Simulation summary

At the MACE-MPA-0 (machine-learned potential) level, TaRuFeAl [F-43m] shows a lowest ω_opt(Γ) (< 0 if imaginary) of 190.7 cm^-1.
At the PBEsol level, HfPtGe [P6_3mc] shows a lowest ω_opt(Γ) (< 0 if imaginary) of 73.03 cm^-1.
According to PBEsol, CsKNb2O6 [Amm2] has a lowest ω_opt(Γ) (< 0 if imaginary) of 95.11 cm^-1, a relative permittivity ε_r (electronic contribution, averaged over directions) of 5.218 and a static refractive index n(0) averaged over directions of 2.284.
According to SevenNet-l3i5 (machine-learned potential), TaPtSi [P-62m] has a lowest ω_opt(Γ) (< 0 if imaginary) of 65.51 cm^-1.